compound, space group, case, theory, remark, result
In2O3 in the Ia-3 structure with 1.56% substitution of In by Al (4.8×10²⁰ cm⁻³), -, "periodically repeated neutral dopants, site with 6 O neighbors and point symmetry -3, r2SCAN lattice constants of the pristine host, no SOC", DFT-r2SCAN, "not checked against measurements; another form is close in energy, and other methods may prefer it", number of itinerant carriers in the host bands per dopant 0.00
the reaction CoCp(CO)2* + H* → Co(CO)2* + CpH* on Si-terminated CoSi2(111), -, -, harmonic transition-state theory on rev-vdW-DF2, this method missed its lab check on barriers; DFT didn't follow the whole path, "log10(kf/s⁻¹) at 200 °C, per site at unit coverages -0.9; log10(kf/s⁻¹) at 300 °C, per site at unit coverages 1.5; log10(kf/s⁻¹) at 400 °C, per site at unit coverages 3.2; log10 of the backward rate constant in site⁻¹ s⁻¹ at 300 °C and unit coverages -6.3"
gas-phase reaction P(NMe2)3 + NH3 → P(NH2)(NMe2)2 + HNMe2, -, -, ωB97M(2)//PBE0-D3(BJ), not checked against measurements; the barrier from the reactants' complex may be much higher, "apparent enthalpy barrier of the single step at 298 K, relative to infinitely separated reactants 186.5 kJ mol⁻¹"
bond scission of adsorbed CFO that gives CO* and F* on ruthenium (0001), -, -, harmonic transition-state theory on rev-vdW-DF2, this method missed its lab check on barriers, decadic logarithm of the forward rate coefficient in s⁻¹ at 200 °C 9.7; decadic logarithm of the forward rate coefficient in s⁻¹ at 300 °C 10.2; decadic logarithm of the forward rate coefficient in s⁻¹ at 400 °C 10.6; log10 of the backward rate constant in site⁻¹ s⁻¹ at 300 °C and unit coverages -0.1
Cu atom occupying an Zr site in amorphous Ni50Zr50, -, arithmetic mean over sites, DFT-r2SCAN, a learned potential made the glass, "Bader effective charge of Cu, positive for electron loss -0.51 e; Bader region volume of the Cu atom 15.9 Å3; m_Cu 0.0 Bohr magnetons; distance from Cu to its nearest neighbor 2.52 angstrom"
bare Mo(110), -, "reaction Et2S → C4H9S* + H* (by C-H scission; Et2S = diethyl sulfide), 1.12 nm² cell", rev-vdW-DF2//r2SCAN+rVV10, not checked against measurements, "energy change from isolated reactants to adsorbed products, surface annealed -2.54 eV"
Σ9 (110) twist grain boundary in bcc Nb, -, -, r2SCAN + Landauer transport, this method missed its lab check, RA product 0.703 fΩ m²; 1 − T̄ (T̄ = mean electron transmission probability) 56.8 %; Landauer conductance per unit area 0.8078 ×10¹⁵ S/m²
an adlayer of atomic F on Ni/Si-terminated NiSi(111), -, 1.16 nm² cell, optB88-vdW//rev-vdW-DF2, "not checked against measurements; the surface itself rearranges; at best metastable in rev-vdW-DF2; lies above a mixture of thinner and denser layers in rev-vdW-DF2; may be far too high, as forms that rebuild the surface were set aside", "ΔEf per adsorbate at 13.0 nm^-2 vs. F2(g), mean -3.79 eV"
gaseous Mn(allyl)2⁻, -, "quintet, anion of: bis(allyl)manganese", r2SCAN-D4//ωB97X-D3(BJ), "the triplet is spin-contaminated, so the true gap may differ much; a ground state's spin is unsure", spin-state splitting E_triplet − E_quintet (no ZPE) -0.24 eV
H-terminated Si(110) (one H per top Si atom) with 2.4 HCl per nm² adsorbed, -, "periodic surface cell, 1.25 nm² in area", r2SCAN+rVV10, "a rebuilt layer, which a real surface needn't reach", "avg. Bader partial charge, added H on 1 Si -0.67 e; mean H-Si bond length for added hydrogen bonded to 1 Si 1.487 angstrom"
amorphous SiO2 film on amorphous InGaZnO4, -, In atom (bonded to 5 O at 2.00 to 2.34 Å; 3.4 Å from the defect's centre; 0.6 Å into the amorphous SiO2 from the interface) at an O vacancy (charge +2; 1.3 Å into the amorphous InGaZnO4 from the interface) in a stack, PBEsol ΔSCF on HSE06 geometries, atoms' shifts narrowly missed their lab check; one small model of the interface; includes a wider rearrangement of the stack; atoms move off their sites; not converged with the cell's size, "EB(In 3d, with defect) − EB(In 3d, same atom without defect) 1.24 eV; In 3d core-level shift in the initial-state approximation, with respect to the same atom in the absence of the defect 1.28 eV"
the gas-phase reaction AlH(CH3)Cl → AlCl + CH4, -, -, r2SCAN-D4//PBE0-D3(BJ), not checked against measurements, molar enthalpy of reaction at 298 K 76.8 kJ mol⁻¹
tetragonal Ta4N5, I4/m, "Co-for-N substitution (Co_N), energetically preferred site among the inequivalent ones", DFT-r2SCAN, -, "QTAIM atomic charge q(Co) -0.41 e; Co site moment, m(Co) 0.0 Bohr magnetons; V_rel 2.7 Å3; minimum Co-N distance 2.32 angstrom; minimum Co-Ta distance 2.45 angstrom"
the gas-phase dissociative ionization e⁻ + SnF4(C2H4) → SnF3(C2H4)⁺ + F + 2 e⁻, -, -, ωB97M-V//ωB97X-D3(BJ), not checked against measurements, thermochemical threshold Eth(0 K) 12.65 eV
cubic aluminum, Fm-3m, selenium on an aluminum site at a coherent twin boundary (CTB) on (111), RPBE on rescaled r2SCAN geometries (VASP), not checked against measurements; the reference site may not be converged; a lower structure may be missing, segregation energy at the site closest to the fault plane (negative = bound) -0.079 eV
vacuum-separated HfO2 (110) slab containing 6 cation planes and constructed from the nonpolar orthorhombic structure (space group Pbcn), -, "indexed with a = 4.9 Å, b = 5.7 Å, c = 5.2 Å, no adsorbates", one-shot HSE06 on r2SCAN+rVV10 orbitals and geometries, this method missed its lab check; the k-mesh can miss a band edge, ionisation energy from the bulk band edge (mean of both faces) 7.79 eV
"aqueous-phase reaction of HF, aided by H3O⁺, with the silicon nitride model compound SiH(OH)2-NHSiH3 to break the Si–N bond", -, "extra explicit H2O: 3, etchant: 1 mol/L, preassociated, mechanism: associative", DLPNO-CCSD(T)/CBS//B3LYP-D4 plus ωB97M-V/SMD solvation, this method missed its lab check; ωB97M-V's Si-N barriers are far below those from measured etch rates, Δ‡G at 25 °C (greatest increase from the reactants or any preceding local minimum) 27.8 kJ mol⁻¹; log10 of the Eyring rate constant per bond (s⁻¹) at 25 °C and 1 M preassociated etchant 7.9
gas-phase ion-pair formation e⁻ + Mo(CO)5(CNMe) → Mo(CO)4(CNMe)⁻ + CO⁺ + e⁻, -, CNMe: methyl isocyanide, r2SCAN-D4//ωB97X-D3(BJ), not checked against measurements, thermochemical threshold Eth(0 K) 13.90 eV
"gaseous (2,4-dimethylpentadienyl)(ethylcyclopentadienyl)ruthenium (Ru(EtCp)(dmpd))", -, "C atom (bonded to H, 2 C and Ru; C-C 1.43 Å, C-Ru 2.22 Å; one of 2 alike), free molecule", r2SCAN ΔSCF on r2SCAN+rVV10 geometries, "its lab check passed, but lacked some of these elements", "C 1s binding energy (referenced to the vacuum level, calibrated to one measured line) 289.78 eV; carbon 1s core-electron binding energy shift (ΔCEBE) from C bonded to 4 H in gaseous CH4 -1.06 eV; initial-state part of BE(C 1s) − BE(1s of C bonded to 4 H in CH4 gas) 0.82 eV; final-state contribution to the C 1s core-level shift relative to C bonded to 4 H in gas-phase CH4 -1.88 eV"
gas-phase ligand exchange Pt(acac)2 + SiH2Cl2 → Pt(acac)Cl + SiH2ClOC(CH3)(CHC(CH3)(O)), -, acac: acetylacetonate, ωB97M-V//ωB97X-D3(BJ), not checked against measurements, enthalpy change from reactants to products at 298 K 119.0 kJ mol⁻¹; Gibbs free energy change for the reaction at 100 °C and 1 bar 95.2 kJ mol⁻¹; Gibbs free energy change for the reaction at 200 °C and 1 bar 88.8 kJ mol⁻¹; Gibbs free energy change for the reaction at 300 °C and 1 bar 82.5 kJ mol⁻¹; Gibbs free energy change for the reaction at 400 °C and 1 bar 76.1 kJ mol⁻¹
gas-phase dissociation ZnMe(OAc)⁺ → ZnMe + OAc⁺ (rearranged), -, -, ωB97M-V//ωB97X-D3(BJ), not checked against measurements, energy of dissociation at 0 K 2.61 eV
polar orthorhombic (Pca21) HfO2 with uncompensated vacancies on 3.12% of the O sites, -, "(111) film at +2% biaxial strain, Hf32O62 cell", r2SCAN+rVV10, not checked against measurements, "εr^S (static, mean) 23.3; εzz^S (static, z along the film normal) 21.6; mean optical dielectric constant 5.07; static k value along the long a-axis at fixed strain 20.3; static relative permittivity εr along the b axis at constant strain 25.3; static dielectric constant along the polar c axis at fixed strain 24.3"
gas-phase protolysis Ru(EtCp)(dmpd) + HCl → Ru(EtCp)Cl + Hdmpd, -, "Hdmpd: 2,4-dimethyl-1,3-pentadiene, dmpd: 2,4-dimethylpentadienyl", ωB97X-D3(BJ), -, entropy of the singlet transition state for step 1 of 2 relative to the separated reactants at 298 K and 1 bar -151.3 J/(mol K); ZPE(TS) − ΣZPE(separated reactants) for step 1 of 2 on the singlet path 1.6 kJ mol⁻¹
InGaZnO4 with an amorphous structure, -, "In atom (bonded to 6 O; 3.62 Å from the defect) at interstitial H (charge -1; as H on metal; nearest metals Zn at 1.7 Å, Zn at 1.7 Å, In at 2.6 Å, Ga at 3.3 Å and Zn at 3.3 Å)", DFT-r2SCAN, "such values missed their lab check, which had only other elements; a learned potential made the glass; usually not the lowest form at this charge", C_Q(¹¹⁵In) 108 MHz; asymmetry parameter η of the electric field gradient tensor 0.71